Simulation summary

Pb2InGaTe5 [Pna21] / r2SCAN+rVV10 / calculated density: 6.53 g cm⁻³ / E_coh: 3.12 eV per atom
In2N [R3m], no spin / r2SCAN / calculated density: 6.90 g cm⁻³ / E_coh: 3.20 eV per atom / Fermi-level density of states: 0.218 per eV per atom
Ti2RhCu2Ge2Si2 [P4/nmm, No. 129] / r2SCAN / calculated density: 6.83 g cm⁻³ / energy relative to the most stable decomposition products: 79 meV/atom / E_coh: 4.87 eV per atom / Fermi-level density of states: 0.43 per eV per atom
NaRu3P4 [P-6m2, No. 187], no spin / r2SCAN+rVV10 / calculated density: 6.16 g cm⁻³ / E_coh: 4.68 eV per atom / Fermi-level density of states: 0.459 per eV per atom
Ga3ZrO6 [Pc] / r2SCAN / calculated density: 5.95 g cm⁻³ / energy relative to the most stable decomposition products: 45 meV/atom / E_coh: 5.60 eV per atom
AuSn2SiAs3 [P1, No. 1] / r2SCAN+rVV10 / calculated density: 7.06 g cm⁻³ / energy relative to the most stable decomposition products: 47 meV/atom / E_coh: 3.61 eV per atom / Fermi-level density of states: 0.20 per eV per atom
VSbO4Se [P21, No. 4] / r2SCAN+U+rVV10 / calculated density: 4.30 g cm⁻³ / energy relative to the most stable decomposition products: 190 meV/atom / Fermi-level density of states: 0.16 per eV per atom
Sc6Ni8Ir8Si7 [Fm-3m, No. 225] / r2SCAN / calculated density: 10.28 g cm⁻³ / E_coh: 6.08 eV per atom / Fermi-level density of states: 0.48 per eV per atom
TiNb5Mn9Sn5 [I-4, No. 82] / r2SCAN / calculated density: 7.95 g cm⁻³ / energy relative to the most stable decomposition products: 37 meV/atom / E_coh: 4.23 eV per atom / Fermi-level density of states: 0.52 per eV per atom
CaRuSiSe5 [P21] / r2SCAN / calculated density: 4.94 g cm⁻³ / energy relative to the most stable decomposition products: 221 meV/atom / E_coh: 3.96 eV per atom
Ti2TaN2 [C2/m, No. 12] / r2SCAN / calculated density: 8.82 g cm⁻³ / energy relative to the most stable decomposition products: 11 meV/atom / E_coh: 6.94 eV per atom / Fermi-level density of states: 0.41 per eV per atom
thallium bismuth telluride [R-3m, No. 166] / r2SCAN+rVV10 / calculated density: 8.00 g cm⁻³ / energy relative to the most stable decomposition products: -36 meV/atom / E_coh: 2.82 eV per atom [experiment: density = 8.06 g/cm³]
FeGa2Sn [P-1, No. 2] / r2SCAN / calculated density: 6.51 g cm⁻³ / energy relative to the most stable decomposition products: 78 meV/atom / E_coh: 3.40 eV per atom / Fermi-level density of states: 0.30 per eV per atom
AlTiSe3 [Cmc21] / r2SCAN+rVV10 / calculated density: 4.72 g cm⁻³ / energy relative to the most stable decomposition products: 32 meV/atom / E_coh: 4.51 eV per atom / Fermi-level density of states: 0.24 per eV per atom
titanium phosphide [F-43m, No. 216] / r2SCAN / calculated density: 3.08 g cm⁻³ / energy relative to the most stable decomposition products: 675 meV/atom / E_coh: 4.67 eV per atom / Fermi-level density of states: 0.74 per eV per atom [experiment: TiP (hexagonal, P63/mmc): density = 4.08 g/cm³ (298 K)]
Tl4Sb4TeS7 [R3m, No. 160] / vdW-DF-cx / calculated density: 6.47 g cm⁻³ / energy relative to the most stable decomposition products: 8 meV/atom
Sr2MgAlN3 [P21/c] / r2SCAN / calculated density: 4.25 g cm⁻³ / energy relative to the most stable decomposition products: 12 meV/atom / E_coh: 4.40 eV per atom
NbFe2Rh3 [P4/mmm] / r2SCAN / calculated density: 10.32 g cm⁻³ / energy relative to the most stable decomposition products: 42 meV/atom / E_coh: 5.69 eV per atom / Fermi-level density of states: 0.61 per eV per atom
Cu9Ge [P2/c, No. 13], no spin / r2SCAN / calculated density: 9.09 g cm⁻³ / E_coh: 3.89 eV per atom / Fermi-level density of states: 0.281 per eV per atom
Sc2Ti7Mo3N15 [Cmc21, No. 36], no spin / r2SCAN / calculated density: 5.39 g cm⁻³ / E_coh: 6.30 eV per atom / Fermi-level density of states: 0.128 per eV per atom
HfTaN3 [Pba2] / r2SCAN / calculated density: 11.00 g cm⁻³ / energy relative to the most stable decomposition products: -31 meV/atom / E_coh: 7.32 eV per atom
Ti2RuO [P21/m, No. 11] / r2SCAN / calculated density: 6.95 g cm⁻³ / energy relative to the most stable decomposition products: 75 meV/atom / E_coh: 6.37 eV per atom / Fermi-level density of states: 0.27 per eV per atom
Ge3Si4P2S3 [C222, No. 21] / r2SCAN+rVV10 / calculated density: 3.24 g cm⁻³ / E_coh: 4.27 eV per atom
CaAl2F8 [P21/m, No. 11] / PBEsol / calculated density: 3.26 g cm⁻³ / energy relative to the most stable decomposition products: 35 meV/atom
MgPdBi2 [P3m1] / r2SCAN+rVV10 / calculated density: 8.76 g cm⁻³ / energy relative to the most stable decomposition products: 186 meV/atom / E_coh: 3.02 eV per atom / Fermi-level density of states: 0.50 per eV per atom
SrGa2GeN4 [Pc, No. 7] / r2SCAN / calculated density: 5.65 g cm⁻³ / energy relative to the most stable decomposition products: 68 meV/atom / E_coh: 4.44 eV per atom
SrMg2Ge [P4/nmm, No. 129] / r2SCAN / calculated density: 3.42 g cm⁻³ / energy relative to the most stable decomposition products: 14 meV/atom / E_coh: 2.74 eV per atom / Fermi-level density of states: 0.14 per eV per atom
YInN2 [P3m1, No. 156] / r2SCAN / calculated density: 6.35 g cm⁻³ / energy relative to the most stable decomposition products: 28 meV/atom / E_coh: 5.03 eV per atom / Fermi-level density of states: 0.09 per eV per atom
Cr5B2As [I4/mcm, No. 140] / r2SCAN / calculated density: 6.76 g cm⁻³ / energy relative to the most stable decomposition products: 107 meV/atom / E_coh: 4.29 eV per atom / Fermi-level density of states: 0.58 per eV per atom
CuHfTaTe5 [R3m, No. 160] / r2SCAN+rVV10 / calculated density: 8.01 g cm⁻³ / energy relative to the most stable decomposition products: 119 meV/atom / E_coh: 4.42 eV per atom / Fermi-level density of states: 0.50 per eV per atom
perovskite gadolinium scandate / r2SCAN / calculated density: 6.65 g cm⁻³ / energy relative to the most stable decomposition products: -6 meV/atom / E_coh: 7.10 eV per atom [experiment: density = 6.638 g/cm³ (perovskite, from unit-cell volume)]
MgFeCu2 [R3m, No. 160] / r2SCAN / calculated density: 6.16 g cm⁻³ / energy relative to the most stable decomposition products: 161 meV/atom / E_coh: 3.47 eV per atom / Fermi-level density of states: 0.52 per eV per atom